First-principles data

Q: What does DFT-PBE give for triclinic Zr3Hf2Mg2O12 [P1, triclinic]?
A: The net magnetic moment μ is 0.00 μB per atom.

Task: estimate the derived from r2SCAN and from the RPA on formation and cohesion (on PBE's orbitals) result for Mg2OsH6 [Fm-3m].
Answer: formation-energy correction from the random phase approximation 0.07 eV/atom